Computed values

HSE06 run on Ru2B3 (P63/mmc), Nb substituting for Ru, 1 in 16 finished: density of states within about 0.4 eV of the Fermi energy = 0.165 states/eV per atom
HSE06 run on Mg8LaZn4 (C2/m), Al-on-Mg substitution (AlMg) (12-fold site), 1 out of 16 finished: density of states within about 0.4 eV of the Fermi energy = 0.296 states/eV per atom
HSE06 run on Zr2V3Al (R-3m), neutral vacant vanadium site (Va_V), supercell of 24 atoms finished: density of states within about 0.4 eV of the Fermi energy = 0.938 states/eV per atom
optPBE-vdW run on antiperovskite MgCo3C (Pm-3m), Pb-on-Mg substitution (PbMg), 1 out of 8 (remark: doubtful) finished: density of states within about 0.4 eV of the Fermi energy = 0.893 states/eV per atom, net spin magnetisation per cell = 6.477 μ_B
HSE06 run on CaIr2Ge2 (I4/mmm) finished: density of states within about 0.4 eV of the Fermi energy = 0.231 states/eV per atom
PBEsol run on RhPt8 (I4/mmm) finished: density of states within about 0.4 eV of the Fermi energy = 1.569 states/eV per atom
r2SCAN run on Hf2Zr5C7 (R-3m) finished: density of states within about 0.4 eV of the Fermi energy = 0.137 states/eV per atom
r2SCAN run on Sc2AgGa2 (P4/mbm), neutral H interstitial defect (H_i), supercell of 30 atoms finished: density of states within about 0.4 eV of the Fermi energy = 0.539 states/eV per atom